Calculated properties

[ωB97X-D3(BJ)] gaseous AlH3(NCMe), name: (acetonitrile)trihydridoaluminium: Hirshfeld charge on the Al atom = 0.28 e, Hirshfeld charge on each lone H on the central Al = -0.19 e, Hirshfeld charge on the acetonitrile ligand = 0.29 e